DFT results

HfSrN2 (space group P4/nmm, no. 129) was studied in DFT (r2SCAN), where its valence-band separation E_v1 − E_v2 equals 0.00 eV.
Within r2SCAN+rVV10, MgCl2·4H2O (space group Pbcn, no. 60) is found to have a valence-band separation E_v1 − E_v2 of 0.00 eV.